Calculated properties

| formula | symmetry | case | method | mean density of states in a window of roughly ±0.4 eV centred on EF [states/eV per atom] |
|---|---|---|---|---|
| Mo3Si4 | I4/mmm | - | DFT-r2SCAN | 0.245 |
| Pd2AgZn | Fm-3m | - | optB88-vdW | 0.235 |
| Y8SiAs4S3 | R-3m | - | DFT-HSE06 | 0.197 |
| TaNb4 | I4/m | Sc(Ta), 1/5 substitution | DFT-HSE06 | 1.109 |